crystal	symmetry	system	functional	remark	result
CH2CH(ads) on hex. MoSi2(10-11) (Si-term.)	-	-	r²SCAN+rVV10//rev-vdW-DF2	the same calculation in rev-vdW-DF2 missed its lab check	formation energy (against CH4(g) and H2(g)) 1.62 eV
solid Zr(C13H15)(C7H7) (C13H15 has SMILES CC(C)(C)[c-]1ccc2ccccc21, C7H7 has SMILES C1=CC=C[CH-]C=C1)	-	P21/c phase, molecular solid, 4 formula units in each primitive cell	rev-vdW-DF2	this method missed its lab check on differences between like compounds; this functional's sublimation energies depend on the pseudopotentials	static sublimation energy (no vibrations) 131.2 kJ/mol; sublimation enthalpy at 298 K (estimated as the static energy minus 2RT) 126.3 kJ/mol; energy to separate the crystal into unrelaxed molecules 134.5 kJ/mol; energy change of a free molecule on relaxing from its shape in the crystal -3.2 kJ/mol
the reaction CH3Cl* → CH3* + Cl* on Si-terminated HfSi(210) (axes b < c < a)	-	-	RPBE//rev-vdW-DF2	-	activation barrier from the adsorbed reactant 0.83 eV; energy of the transition state relative to the gas-phase reactant 0.59 eV
theta-Al2Cu	I4/mcm, tetragonal	manganese replacing aluminum	DFT-PBEsol	not checked against measurements	change in formation energy at a hydrostatic volume change of -1.5% -42 meV; change in formation energy at a hydrostatic volume change of +1.5% 39 meV; change in formation energy at -2% biaxial strain in the (001) plane -28 meV; change in formation energy at +2% biaxial strain in the (001) plane -10 meV; change in formation energy at -1% strain under uniaxial stress along [100] -5 meV; change in formation energy at +1% strain under uniaxial stress along [100] 0 meV
an N vacancy with added F near the interface of SiO2 on the polar faces of GaN	-	1.3 Å into the GaN from interface 1, the Ga face, (0001), of GaN against SiO2	hybrid DFT (HSE06)	one site in one model	net spin moment (charge state 0) 0.00 μB; length of the F atom's shortest bond, to Ga (charge state 0) 1.93 Å; intrinsic atomic orbital (IAO) charge of the F atom (charge state 0) -0.45 e
gas-phase reaction La(NHMe)3 → LaH(NHMe)2 + HN=CH2	-	-	ωB97M(2)//PBE0-D3(BJ)	not checked against measurements; the saddle lies below the separated products	activation enthalpy at 298 K (one step) 124.4 kJ/mol
gaseous B(nPr)Cl2	-	-	PBE0-D3(BJ)	-	dipole moment 1.55 D; HOMO energy -8.83 eV; theoretical HOMO-LUMO gap 7.60 eV; zero-point energy 263.5 kJ/mol; standard entropy at 298 K 369 J/(mol K); harmonic wavenumber of the strongest infrared band 937 cm-1
surface reaction cyclo[CH(SiCl)CHCHCHCH]* → (C5H5)* + SiCl* over the Si-terminated (111) plane of CoSi2	-	-	harmonic transition-state theory on rev-vdW-DF2	this method missed its lab check on barriers	log10 of the forward rate constant in s⁻¹ (200 °C) 4.2; log10 of the forward rate constant in s⁻¹ (300 °C) 5.9; log10 of the forward rate constant in s⁻¹ (400 °C) 7.1; log10 of the backward rate constant in s⁻¹ (300 °C, per site at unit coverages) 5.0